Within PBE, the (11-20) surface of NaBiTe2 (R-3m) (4.5 Å film) is found to have a surface energy of 0.19 J/m2. Within RPBE, Sb substituting for Se (site 2 of 4) in Al2Se3 (R3) (1 in 24) (remark: doubtful: it includes the strain energy of another functional's geometry) is found to have a substitution energy of 1.46 eV. A sheet of TlGaSeTe (P-3m1) (1 layer) was studied in r2SCAN+rVV10, where its density of states within about 0.2 eV of the Fermi level equals 0.063 states/eV per atom. Within LDA, the (10-10) surface of Hg2SSe (P63mc) (3.8 Å film) is found to have a computed smallest direct gap of 0.867 eV. Within GFN1-xTB (tight binding), ordered InP$_{0.5}$As$_{0.5}$ (P1, No. 1) is found to have a volume of 27.2 Å³/atom. Within HSE06@PBE, GeSi5N8 (Pm) is found to have a computed widest gap near the Fermi level of 5.456 eV and a computed gap between filled and empty levels of 5.456 eV. A (110) slab of NiCoGeSi (Pmm2, No. 25) (d$_{slab}$ = 4.4 Å) was studied in PBEsol, where its surface energy equals 1.29 J/m2. Within SevenNet-0+D3(BJ) (machine-learned potential), a two-dimensional structure of BiSbGa$_2$Te$_6$ (Pm, No. 6) (layer number N = 1) is found to have a cleavage energy of 0.34 J/m2. A (0001) slab of CrSi2-type Sn$_2$Hf (d$_{slab}$ = 10.1 Å) was studied in r²SCAN, where its work function equals 4.00 eV. Within r2SCAN+rVV10, a substitutional Al impurity at the Zr site (next to 3 S and 3 Se) in ZrSSe (P1, No. 1) (1 of 12 replaced) (remark: doubtful: it includes the strain energy of another functional's geometry) is found to have a substitution energy of 3.34 eV. VTiHfN$_3$ (Imm2, No. 44) was studied in r²SCAN, where its density of states within about 0.2 eV of the Fermi level equals 0.381 states/eV per atom, its spin polarisation near the Fermi level equals 8.95 % and its largest spin moment on one atom equals 1.828 μB. In the lab, bulk PbS (rocksalt, Fm-3m) shows a smallest direct gap of 0.41 eV (300 K). Within LDA, a (001) slab of rock salt PbS (d$_{slab}$ = 11.7 Å) is found to have a computed smallest direct gap of 1.051 eV. Pt substituting for Li (2-fold site) in Li3N (P6/mmm) (under +1% of biaxial strain in the (0001) plane, 1 in 24) was studied in rSCAN, where its net spin moment of the cell equals 1 μB and its largest spin moment on one atom equals 0.426 μB. W3MoO12 (P4/mmm) was studied in PBEsol, where its lattice constant a equals 7.608 Å, its lattice constant c equals 3.804 Å, its density equals 6.332 g/cm³, its mean distance to the nearest neighbour equals 1.900 Å and its mean distance from W to its 6 nearest neighbours equals 1.903 Å. Within PBEsol, Mo$_2$TaN$_3$ (Pmm2, No. 25) (remark: doubtful: it includes the strain energy of another functional's geometry) is found to have an energy of formation of -1.02 eV/atom. Within PBEsol, a substitutional N impurity at the O site (site 1 of 4) in NbTaY$_2$O$_8$ (C2, No. 5) (1 of 16 replaced) is found to have a substitution energy of 5.30 eV. SnInAu (C2/m, No. 12) was studied in PBE, where its density of states within about 0.2 eV of the Fermi level equals 0.390 states/eV per atom. A neutral native Bi interstitial in half-Heusler BiNiY (F-43m, No. 216) (24-atom simulation cell, with respect to the elemental phases) was studied in PBEsol, where its defect formation energy equals 4.67 eV. Within r²SCAN, Bi$_7$Sb (R-3m, No. 166) (distant dopant pair) (remark: doubtful: the cell, or its vacuum, may be too small for this result) is found to have an interaction energy of the pair (negative for attraction) of -0.005 eV. A neutral H interstitial in W2Mo2Ge3Si5 (Pm) (24-atom cell) was studied in PBEsol, where its density of states within about 0.4 eV of the Fermi level equals 0.183 states/eV per atom. In experiments on SnMgO3 (phase not stated), the optical gap is 3.38 eV (film, direct allowed, spray-deposited from 1:1 Mg:Sn solution, annealed at 500 C, Tauc plot). Within r2SCAN+rVV10, a substitutional Ta impurity at the Sn site in ilmenite-type SnMgO$_3$ (R-3, No. 148) (1 of 8 replaced) is found to have a computed widest gap near the Fermi level of 3.375 eV and a computed gap between filled and empty levels of 0.000 eV. In the lab, undoped ZnSe (zincblende, F-43m) shows a band gap of 2.7 eV (298 K). A neutral H interstitial in zinc-blende ZnSe (F-43m) (32-atom cell) was studied in RPBE, where its computed widest gap near the Fermi level equals 1.470 eV and its computed gap between filled and empty levels equals 0.000 eV. Within r²SCAN, MnVB$_2$ (Amm2, No. 38) is found to have a computed band gap of 0.00 eV. Within LDA, Sn$_3$ZrSe$_8$ (P-3m1, No. 164) (remark: doubtful: it includes the strain energy of another functional's geometry) is found to have an energy of formation of -0.52 eV/atom.